rev-vdW-DF2//r²SCAN+rVV10 predicts that the reaction NH2(surface) + 1/2 Br2(g) → Br(surface) + 1/2 N2(g) + H2(g) on partially Br-exchanged GaN(10-10) (1.0 NH₂ per nm² replaced by Br), originally with one NH₂ on each top Ga and one H on each top N (cell area 0.99 nm²) (remark: not checked against measurements) has an integral reaction energy at this coverage, averaged from zero coverage of -0.74 eV. HSE06 ΔSCF on r²SCAN+rVV10 geometries predicts that a C atom (in CHO2; bonded to H and 2 O) of reacted HCOOH (split into CHO2 (on Y) and H (on O)) on clean bixbyite Y₂O₃(111) surface (adsorbed at a surface density of 0.52 × 10¹⁴ per cm²) (remark: not checked against measurements; other products may be lower; less sure, as electrons probably drifted into a level that the hole pulls down) has a C 1s core-level shift relative to C bonded to H and 2 O in gas-phase HCOOH of -2.02 eV. LAK on r²SCAN geometries gives a Zn atom (bonded to 4 O; 3.72 Å from the defect) at an O vacancy with one H 4.0 Å away (charge -1; as H on metal; the missing O was bonded to 2 In and 1 Ga; the metals nearest to the vacant site are Zn at 1.7 Å, In at 2.0 Å, In at 2.5 Å, Zn at 3.0 Å and Ga at 3.5 Å) in amorphous InGaZnO4 (cooled at 270 K/ps) (remark: such values missed their lab check; a learned potential made the glass; it may ionize in a larger cell; metals trap two of the electrons, and in HSE06 such forms are almost never as stable as charge +1) a QCC C_Q for Zn-67 of -19.7 MHz. HSE06-D3(BJ)//r²SCAN+rVV10 predicts that the ligand transfer O* + Hhfac → O-H* + hfac*, which hands hfac to a top Ti atom (originally bonded to 5 O) on bare rutile TiO2(110) (1.15 nm² cell) (remark: not checked against measurements; sensitive to the slab's thickness) has an activation barrier relative to the adsorbed state of 0.23 eV, an ETS − E_separated reactants of -0.97 eV, an activation energy of the reverse reaction of 0.35 eV and an overall energy barrier (largest energy rise from any state to any later state) of 0.23 eV. r²SCAN+rVV10 gives a gain peak (mostly the symmetric C-H stretch of CH2 bonded to C and Zn) in the infrared difference spectrum (after less before, reacting groups only, field normal to the surface, 20 cm-1 line width) of the step O-SiMe3* + ZnEt2 → O-ZnEt* + SiMe3Et (earlier: SiMe3(NMe2) binds at O-H and loses NMe2 as HNMe2) on α-cristobalite SiO2(101) with 4.9 single silanols per nm² (1.6 nm² cell) (remark: not checked against measurements; the product may have lower forms) an IR band strength gained per cell, quoted for a single line with the same peak height of 6.9 km/mol. r²SCAN+rVV10 predicts that polar orthorhombic (Pca21) Hf0.5Zr0.5O2 with Er on 6.25% of the cation sites and compensating vacancies on 1.56% of the O sites ((111) film at +2% biaxial strain, one quasi-random Hf15Zr15Er2O63 cell, lowest unconstrained path found for polarization reversal in 32 formula units) (remark: 4f levels left out) has a transition-state cell volume normalised by the number of cation sites of 34.29 Å³ and a calculated energy gap (at the transition state) of 4.16 eV. HSE06 gives a N atom occupying an O lattice site paired with a N atom occupying an O lattice site in zircon-type hafnium silicate (most stable geometry for each charge state) (remark: the pair may not be bound; not checked against measurements) a ΔV_rel (q = -2, EF = EV) of 7.2 Å³, a relaxation volume for q = -2, EF at the CBM of -0.7 Å³, a dE_f/dε_∥ ((001) biaxial strain, tension positive, charge state -2, EF = E_VBM) of -98 meV/% and a formation energy strain slope, uniaxial tension ∥ [100], q = -2, EF − E_VBM = 0 of -46 meV/%. r2SCAN gives an In atom (bonded to 5 O; to 6 O without the defect; 2.23 Å from the defect) at an O vacancy (charge 0; the missing O was bonded to 4 In; nearest metals In at 1.6 Å, In at 2.2 Å, In at 2.2 Å, In at 2.6 Å and In at 3.6 Å) in amorphous In-Ga oxide (In:Ga = 2:1) (remark: such values missed their lab check, which had only other elements; a learned potential made the glass) a quadrupole coupling constant C_Q of ¹¹⁵In of 250 MHz and a ηQ of 0.68.